rVV10 predicts that HfZrZnIn intermetallic in I4/mmm has a density of states within about 0.2 eV of the Fermi level of 0.854 states/eV per atom.
HSE06 predicts that ScZrRuPt intermetallic in F-43m has a density of states within about 0.2 eV of the Fermi level of 0.611 states/eV per atom and a mean Fermi velocity of 4.938 10⁵ m/s.
WC gives Hf3Ti2In intermetallic in Cmmm (under 3 GPa pressure) a density of states within about 0.2 eV of the Fermi level of 1.231 states/eV per atom.
HSE06 gives ZrNi5 in Cmmm (+1.6% uniaxial strain along [010]) a density of states within about 0.2 eV of the Fermi level of 0.402 states/eV per atom, an energy relative to the unstrained cell of 1.314 meV/atom and a uniaxial stress, positive in tension of 2.240 GPa.
r²SCAN+D3(BJ) gives YScAg2 in P4/mmm a density of states within about 0.2 eV of the Fermi level of 0.665 states/eV per atom, a mean Fermi velocity of 4.661 10⁵ m/s, a Drude plasma energy (mean over directions) of 4.717 eV, a Drude plasma energy (in the basal plane) of 5.005 eV, a Drude plasma energy (along c) of 4.081 eV and a resistivity times mean free path, ρλ (mean over directions) of 12.12 10⁻¹⁶ Ω m².
BEEF-vdW predicts that Ni3C (nickel carbide) in R-3c (uniaxial strain ∥ [11-20]: +1%) has a density of states within about 0.2 eV of the Fermi level of 0.656 states/eV per atom, an energy relative to the unstrained cell of 0.433 meV/atom and a uniaxial stress, positive in tension of 1.405 GPa.
r²SCAN+SOC predicts that PbGe2Si2 in Imm2 has a density of states within about 0.2 eV of the Fermi level of 0.040 states/eV per atom.
LDA predicts that infinite-layer SrCuO2 in P4/mmm (+1.2% uniaxial strain along [110]) has a density of states within about 0.2 eV of the Fermi level of 0.184 states/eV per atom and a mean Fermi velocity of 6.593 10⁵ m/s.